Calculated properties

Au2Sr2Ge3 [P2_1/m, #11], neutral interstitial gold, 28 atoms/cell
functional: HSE06
density of states within about 0.4 eV of the Fermi level: 0.260 states/eV per atom

BiFe2SbO8 [Immm, #71]
functional: PET-OMat-S (machine-learned potential)
remark: not the ground state
transverse speed of sound in a polycrystal: 3.295 km/s
elastic Debye temperature: 478.2 K